Formula; Case; Method; Remark; gas-phase electronic energy term in the Gibbs free energy barrier ΔG‡ at 25 °C [kJ/mol]; Continuum solvation contribution to ΔG‡ at 25 °C [kJ/mol]; ZPE correction to the activation free energy at 25 °C [kJ/mol]; Thermal enthalpy term in the activation free energy at 25 °C [kJ/mol]; Entropy term (-TΔS) of the free energy barrier at 25 °C [kJ/mol]
oxidation of the Si–Si bond in the silicon cluster model SiH₂(OH)–SiH₂SiH₃ by aqueous peracetic acid; extra explicit H2O: 3, etchant: 1 mol/L, reaction type: multistep oxidation; ωB97M-V/SMD//B3LYP-D4; this method missed its lab check; 17.1; 2.5; 6.7; -3.8; 62.7
boron–fluorine bond rupture by water in [BF₃–F]⁻(aq); 3 additional explicit water molecules, pure water, direct pathway without an adduct; ωB97M-V/SMD//B3LYP-D4; this method missed its lab check; 129.0; -15.0; -8.0; 10.3; 16.1
the aqueous cleavage of the Si-Si bond of SiH-Si across the dimer of a nine-atom cage cut from Si(100) and capped with H (a cluster model of silicon) by HF2⁻; 3 further explicit waters, etchant at 1 mol/L, associative path; ωB97M-V/SMD//B3LYP-D4; this method missed its lab check; -31.4; 65.0; -8.3; 6.2; 42.0
aqueous cleavage of the Hf-O bond of Hf(OH)3-OTi(OH)3 (a cluster model of doped or mixed HfO2) by F⁻; 3 additional explicit water molecules, 1 M etchant, pathway in which the metal first binds the incoming group; ωB97M-V/SMD//B3LYP-D4; "this method missed its lab check; the metal has fewer neighbors than in many solids, so may react far more easily than its film; the metal may hold too few waters; ωB97M-V's barriers on metals are below measured ones; forms with a further bridge, which can be much lower, were left out"; 63.4; 4.5; -5.5; -2.1; 3.1
the aqueous cleavage of the Si-N bond of Si(NH2)3-NHSiH3 (a cluster model of silicon nitride) by HF with acetic acid; 3 further explicit waters, etchant at 1 mol/L, its parts already together, associative path; ωB97M-V/SMD//B3LYP-D4; "this method missed its lab check; probably overstates the barrier, as another protonated group would leave first; ωB97M-V's Si-N barriers are far below those from measured etch rates"; 50.6; -12.8; -7.3; 0.7; -1.4
reaction in which aqueous acid, as H₃O⁺, hydrolyzes the Hf–N bond of a Hf(OH)₃-NHHf(OH)₃ cluster mimicking an oxidized hafnium nitride surface; 3 extra explicit H2O, [etchant] = 1 M, hydrolysis pathway; ωB97M-V/SMD//B3LYP-D4; "this method missed its lab check; rough, as its top isn't a saddle; the metal has fewer neighbors than in many solids, so may react far more easily than its film; the metal may hold too few waters; ωB97M-V's barriers on metals are below measured ones; forms with a further bridge, which can be much lower, were left out"; 55.4; 19.1; -10.9; 0.8; -3.6
the aqueous cleavage of the Sn-O bond of Sn(CH3)(OH)2-OSn(OH)2CH3 (a cluster model of a tin-oxo resist) by water; 3 further explicit waters, in pure water, hydrolysis; ωB97M-V/SMD//B3LYP-D4; "this method missed its lab check; the metal has fewer neighbors than in many solids, so may react far more easily than its film; the metal may hold too few waters; ωB97M-V's barriers on metals are below measured ones; forms with a further bridge, which can be much lower, were left out"; -56.6; 17.6; 9.7; -2.6; 51.8
aqueous-phase scission of the indium–oxygen bond in In(OH)₂(H₂O)-OIn(OH)₂(H₂O) (a molecular model for In₂O₃) by H₂SO₄; microsolvated by 3 additional H2O, c(preassociated etchant) = 1 mol/L, entering ligand first adds to the metal center; ωB97M-V/SMD//B3LYP-D4; "this method missed its lab check; the metal has fewer neighbors than in many solids, so may react far more easily than its film; the metal may hold too few waters; ωB97M-V's barriers on metals are below measured ones; forms with a further bridge, which can be much lower, were left out"; 82.8; -19.0; -4.8; -2.6; 4.5